a 4-atom Zn cluster on Ta(110), lowest form found, unreacted with the surface
functional: r²SCAN+rVV10
remark: this method missed its lab check
energy released per atom when isolated adatoms aggregate into the cluster (positive if exothermic): 0.09 eV
dissociation energy for loss of one atom as an isolated adatom: 0.14 eV
energy per atom relative to the bulk metal: -0.38 eV
per-atom atomization energy of the supported cluster, to free atoms and the bare surface: 2.06 eV
dissociation energy into adsorbed 2-atom and 2-atom clusters: 0.22 eV

a 5-atom Nb cluster on Ir(111), lowest form found, unreacted with the surface
functional: PBEsol
remark: the same calculation in r2SCAN+rVV10 missed its lab check
energy released per atom when isolated adatoms aggregate into the cluster (positive if exothermic): -0.27 eV
dissociation energy for loss of one atom as an isolated adatom: -0.15 eV
energy per atom relative to the bulk metal: 0.19 eV
dissociation energy into adsorbed 3-atom and 2-atom clusters: 0.04 eV

Zn2/Cu(100), lowest form found, unreacted with the surface
functional: r²SCAN+rVV10
remark: this method missed its lab check
energy released per atom when isolated adatoms aggregate into the cluster (positive if exothermic): 0.08 eV
dissociation energy for loss of one atom as an isolated adatom: 0.17 eV
energy per atom relative to the bulk metal: -0.12 eV
per-atom atomization energy of the supported cluster, to free atoms and the bare surface: 1.80 eV

cluster of 6 Sn atoms on the clean β-Si3N4(0001) surface, lowest form found, unreacted with the surface
functional: rev-vdW-DF2
remark: the same calculation in r2SCAN+rVV10 missed its lab check; the surface is metastable, as it has a lower form
energy released per atom when isolated adatoms aggregate into the cluster (positive if exothermic): 0.39 eV
dissociation energy for loss of one atom as an isolated adatom: 0.70 eV
dissociation energy into adsorbed 3-atom and 3-atom clusters: 0.41 eV

Mg_2 cluster on the clean AlN(10-10) surface, lowest form found, unreacted with the surface
functional: PBEsol
remark: the same calculation in r2SCAN+rVV10 missed its lab check; the program warned about an electronic state
energy released per atom when isolated adatoms aggregate into the cluster (positive if exothermic): 0.00 eV
dissociation energy for loss of one atom as an isolated adatom: 0.00 eV
energy per atom relative to the bulk metal: 0.28 eV
per-atom atomization energy of the supported cluster, to free atoms and the bare surface: 1.44 eV

a 4-atom Co cluster on α-cristobalite SiO2(101) with 2.4 OSiMe3 and 2.4 OH per nm², lowest form found, unreacted with the surface
functional: PBEsol
remark: the same calculation in r2SCAN+rVV10 missed its lab check; may include a change of the surface itself; an atom lies within the surface; rests on an intact structure that is metastable against reacting with the surface
energy released per atom when isolated adatoms aggregate into the cluster (positive if exothermic): 2.45 eV
dissociation energy for loss of one atom as an isolated adatom: 3.39 eV
energy per atom relative to the bulk metal: 2.67 eV
per-atom atomization energy of the supported cluster, to free atoms and the bare surface: 3.15 eV
dissociation energy into adsorbed 2-atom and 2-atom clusters: 3.89 eV

Ta_6 cluster on the clean TaC(100) surface, lowest form found, unreacted with the surface
functional: RPBE
remark: the same calculation in r2SCAN+rVV10 missed its lab check; the intact adatom is only metastable; a larger cell may hold a lower, longer shape
energy released per atom when isolated adatoms aggregate into the cluster (positive if exothermic): 1.80 eV
dissociation energy for loss of one atom as an isolated adatom: 2.56 eV

5-atom In cluster on bare C54 TiSi2, (001) face, lowest form found, unreacted with the surface
functional: r²SCAN+rVV10
remark: this method missed its lab check; rests on an intact structure that is metastable against reacting with the surface; the thin slab distorts; the surface is metastable, as it has a lower form
energy released per atom when isolated adatoms aggregate into the cluster (positive if exothermic): 0.27 eV
dissociation energy for loss of one atom as an isolated adatom: 0.36 eV
dissociation energy into adsorbed 3-atom and 2-atom clusters: 0.26 eV

a 6-atom Nb cluster on bare GaN(10-10), lowest form found, unreacted with the surface
functional: r²SCAN+rVV10
remark: this method missed its lab check; the intact adatom is only metastable; a larger cell may hold a lower, longer shape; rests on an intact structure that is metastable against reacting with the surface; the program warned about an electronic state; the flat form isn't level
energy released per atom when isolated adatoms aggregate into the cluster (positive if exothermic): 0.59 eV
dissociation energy for loss of one atom as an isolated adatom: 0.75 eV

Nb_4 cluster on the clean α-Al2O3(0001) surface, lowest form found, unreacted with the surface
functional: r²SCAN+rVV10
remark: this method missed its lab check; the flat form isn't level
energy released per atom when isolated adatoms aggregate into the cluster (positive if exothermic): 1.47 eV
dissociation energy for loss of one atom as an isolated adatom: 2.08 eV
energy per atom relative to the bulk metal: 2.11 eV
per-atom atomization energy of the supported cluster, to free atoms and the bare surface: 4.65 eV
dissociation energy into adsorbed 2-atom and 2-atom clusters: 3.00 eV

cluster of 2 platinum atoms on the molybdenum (110) surface with half a monolayer of oxygen ordered (2×1) in threefold hollow sites, lowest form found, including any reaction with the surface
functional: r²SCAN+rVV10
remark: this method missed its lab check; may include a change of the surface itself; it reacts with the surface, and a lower structure may well be missing
energy released per atom when isolated adatoms aggregate into the cluster (positive if exothermic): 0.18 eV
energy per atom relative to the bulk metal: 0.25 eV
per-atom atomization energy of the supported cluster, to free atoms and the bare surface: 5.86 eV

a 4-atom Mg cluster on θ-TaN(0001), with a full layer of NH in the places of the next N, lowest form found, unreacted with the surface
functional: PBEsol
remark: the same calculation in r2SCAN+rVV10 missed its lab check; rests on an intact structure that is metastable against reacting with the surface; an idealized termination
energy released per atom when isolated adatoms aggregate into the cluster (positive if exothermic): -0.25 eV
dissociation energy for loss of one atom as an isolated adatom: -0.52 eV
energy per atom relative to the bulk metal: 0.27 eV
per-atom atomization energy of the supported cluster, to free atoms and the bare surface: 1.44 eV
dissociation energy into adsorbed 2-atom and 2-atom clusters: -0.83 eV

3-atom Cu cluster adsorbed on Cl-passivated Si(100)-2×1, one Cl bonded to every dimer atom, lowest form found, unreacted with the surface
functional: r²SCAN+rVV10
remark: this method missed its lab check; an atom lies within the surface; includes the cost of raising sunken adatoms to the surface; rests on an intact structure that is metastable against reacting with the surface; the flat form isn't level
energy released per atom when isolated adatoms aggregate into the cluster (positive if exothermic): 0.42 eV
dissociation energy for loss of one atom as an isolated adatom: 0.73 eV

cluster of 4 In atoms on a single layer of 1T-PtSe2, lowest form found, unreacted with the surface
functional: HSE06+D3(BJ)//r²SCAN+rVV10
remark: the same calculation in r2SCAN+rVV10 missed its lab check
energy released per atom when isolated adatoms aggregate into the cluster (positive if exothermic): 0.22 eV
per-atom atomization energy of the supported cluster, to free atoms and the bare surface: 2.05 eV
dissociation energy into adsorbed 2-atom and 2-atom clusters: 0.78 eV

2-atom Ru cluster adsorbed on H-passivated Ge(100)-2×1, one H bonded to every dimer atom, lowest form found, including any reaction with the surface
functional: PBEsol
remark: the same calculation in r2SCAN+rVV10 missed its lab check; an atom lies within the surface; it reacts with the surface, and a lower structure may well be missing
energy released per atom when isolated adatoms aggregate into the cluster (positive if exothermic): 0.25 eV
energy per atom relative to the bulk metal: 1.67 eV

Sb_6/NH-TiN(111) (full NH layer on the next N sites), lowest form found, unreacted with the surface
functional: PBEsol
remark: the same calculation in r2SCAN+rVV10 missed its lab check; the intact adatom is only metastable; an idealized termination
energy released per atom when isolated adatoms aggregate into the cluster (positive if exothermic): 1.50 eV
dissociation energy for loss of one atom as an isolated adatom: 1.87 eV

Sb_n cluster (n = 3) on a 4H-SiC(0001) slab with all top Si atoms singly H-terminated, lowest form found, unreacted with the surface
functional: PBEsol
remark: the same calculation in r2SCAN+rVV10 missed its lab check; rests on an intact structure that is metastable against reacting with the surface
energy released per atom when isolated adatoms aggregate into the cluster (positive if exothermic): 2.02 eV
dissociation energy for loss of one atom as an isolated adatom: 2.63 eV

Sb_5 cluster on the clean ZrN(100) surface, lowest form found, unreacted with the surface
functional: RPBE
remark: the same calculation in r2SCAN+rVV10 missed its lab check; the flat form isn't level
energy released per atom when isolated adatoms aggregate into the cluster (positive if exothermic): 0.06 eV
per-atom atomization energy of the supported cluster, to free atoms and the bare surface: 2.64 eV
dissociation energy into adsorbed 3-atom and 2-atom clusters: 0.36 eV

Ti_6 on bare β-Mo2N-type tetragonal W2N(001), lowest form found, unreacted with the surface
functional: PBEsol
remark: the same calculation in r2SCAN+rVV10 missed its lab check; the intact adatom is only metastable; a larger cell may hold a lower, longer shape; rests on an intact structure that is metastable against reacting with the surface; the surface is metastable, as it has a lower form
energy released per atom when isolated adatoms aggregate into the cluster (positive if exothermic): 0.52 eV
dissociation energy for loss of one atom as an isolated adatom: 0.76 eV

Mg_4 cluster on the clean RuO2(110) surface, lowest form found, unreacted with the surface
functional: RPBE
remark: the same calculation in r2SCAN+rVV10 missed its lab check; rests on an intact structure that is metastable against reacting with the surface; the slab's magnetism may be an artefact
energy released per atom when isolated adatoms aggregate into the cluster (positive if exothermic): -0.02 eV
dissociation energy for loss of one atom as an isolated adatom: 0.09 eV
energy per atom relative to the bulk metal: -1.16 eV
per-atom atomization energy of the supported cluster, to free atoms and the bare surface: 2.49 eV
dissociation energy into adsorbed 2-atom and 2-atom clusters: -0.29 eV

a 2-atom Fe cluster on W(110), with half a layer of O in threefold hollows (2×1), lowest form found, including any reaction with the surface
functional: r²SCAN+rVV10
remark: this method missed its lab check; it reacts with the surface, and a lower structure may well be missing
energy released per atom when isolated adatoms aggregate into the cluster (positive if exothermic): 0.21 eV
energy per atom relative to the bulk metal: 1.15 eV
per-atom atomization energy of the supported cluster, to free atoms and the bare surface: 3.73 eV

Co_4 cluster on the clean m-WO3(001) surface, lowest form found, unreacted with the surface
functional: HSE06+D3(BJ)//r²SCAN+rVV10
remark: the same calculation in r2SCAN+rVV10 missed its lab check; may include a change of the surface itself; an atom lies within the surface; includes the cost of raising sunken adatoms to the surface; the heaped form may be barely stable, or a saddle
energy released per atom when isolated adatoms aggregate into the cluster (positive if exothermic): -0.91 eV

Bi6/Al(111), lowest form found, unreacted with the surface
functional: RPBE
remark: the same calculation in r2SCAN+rVV10 missed its lab check
energy released per atom when isolated adatoms aggregate into the cluster (positive if exothermic): -0.18 eV
dissociation energy for loss of one atom as an isolated adatom: -0.33 eV
per-atom atomization energy of the supported cluster, to free atoms and the bare surface: 2.34 eV
dissociation energy into adsorbed 4-atom and 2-atom clusters: -0.20 eV
dissociation energy into adsorbed 3-atom and 3-atom clusters: -0.26 eV

cluster of 2 Mn atoms on a single layer of 1T-SnS2, lowest form found, including any reaction with the surface
functional: HSE06+D3(BJ)//r²SCAN+rVV10
remark: the same calculation in r2SCAN+rVV10 missed its lab check; an atom lies within the surface; it reacts with the surface, and a lower structure may well be missing
energy released per atom when isolated adatoms aggregate into the cluster (positive if exothermic): -0.30 eV
per-atom atomization energy of the supported cluster, to free atoms and the bare surface: 2.73 eV